Computed values

We ran BEEF-vdW on the Si_Sn defect in SnAuSb2 (I-42d, #122) (sublattice concentration 1/8) and found that its density of electronic states g(E) within roughly 0.4 eV on either side of the Fermi level is 0.444 states/eV per atom. When the (11-20) facet of SnCdAsSb (R3m, #160) (6.7 Å thick film) is calculated with HSE06 (remark: doubtful: it includes the strain energy of another functional's geometry), the surface energy σ is 0.48 J m-2. We ran MACE-MPA-0 (machine-learned potential) on the (100) facet of BiCuS2 (Fdd2, #43) (9.5 Å thick film) and found that its surface energy σ is 0.18 J m-2. We ran r2SCAN on a film with its surfaces parallel to the (100) planes of ZnPt5Sc2 (about 8 Å thick, orientation given in the ordered crystal's axes, with iridium in place of the outermost platinum) and found that its work function is 4.04 eV. We ran SevenNet-l3i5 (machine-learned potential) on CrV7C4O4 (Cm, #8) and found that its mean atomic volume is 9.9 A^3/atom. We ran BEEF-vdW on a neutral Sn vacancy (site 3 of 4) in VSn4S5Se5 (P3m1) (45-atom cell, from the pure elements) (remark: doubtful: it includes the strain energy of another functional's geometry) and found that its E_form is 4.05 eV. We ran HSE06 on the (10-11) facet of In2Au4Sb (R-3m, #166) (9.3 Å thick film) and found that its theoretical bandgap energy is 0.00 eV. When V substituting for Zr in a sheet of ZrS2 (6.25% V) is calculated with PBEsol (remark: doubtful), the theoretical widest band gap in the vicinity of the Fermi level is 0.330 eV.